Calculated properties

K2Ga2O2TeS in Pmm2, 2 + 2 superlattice / r2SCAN (remark: doubtful: the k-mesh, or the interpolation on it, may be too coarse) / density of states N(E) averaged over approximately E$_{F}$ ± 0.4 eV 0.148 states/eV per atom
HfZrNb$_{4}$N$_{2}$ in P2$_{1}$/m, no. 11, 2:2 superlattice / HSE06 / density of states N(E) averaged over approximately E$_{F}$ ± 0.4 eV 0.574 states/eV per atom
CrTi$_{2}$HfC$_{4}$ in Cm, no. 8 / MS-B86bl / density of states N(E) averaged over approximately E$_{F}$ ± 0.4 eV 0.297 states/eV per atom / spin polarization P close to the Fermi level 46.62 % / maximum local spin moment 1.790 μ_B
PdNi$_{3}$Ge$_{2}$ in P4mm, no. 99 / EV93 / density of states N(E) averaged over approximately E$_{F}$ ± 0.4 eV 0.274 states/eV per atom
SrCaMg$_{2}$Cu$_{4}$ in P4/mmm, no. 123, 2:2 superlattice / LDA / density of states N(E) averaged over approximately E$_{F}$ ± 0.4 eV 0.426 states/eV per atom
HfFeAg$_{4}$ in F$\bar{4}$3m, no. 216 / HSE06 / density of states N(E) averaged over approximately E$_{F}$ ± 0.4 eV 0.672 states/eV per atom / spin polarization P close to the Fermi level -34.64 % / maximum local spin moment 3.364 μ_B
LaIrPdSb$_{2}$ in P4/nmm, no. 129 / LAK / density of states N(E) averaged over approximately E$_{F}$ ± 0.4 eV 0.390 states/eV per atom
CoCu$_{2}$Al$_{2}$ in Imm2, no. 44 / LDA / density of states N(E) averaged over approximately E$_{F}$ ± 0.4 eV 0.488 states/eV per atom